Computed values

| compound | symmetry | case | method | result |
|---|---|---|---|---|
| MnV4Co2Pd | I4/mmm, #139 | keeping the MnFe4Co2Pd lattice | PBEsol+DMFT | max. long-lived d moment (PM state) 0.737 μB; highest instantaneous on-site magnetic moment of the d electrons 1.954 μB; QP mass enhancement 1.864 |
| MnPd4CuGa2 | P4/mmm | - | PBEsol+DMFT | max. long-lived d moment (PM state) 3.901 μB; highest instantaneous on-site magnetic moment of the d electrons 3.998 μB |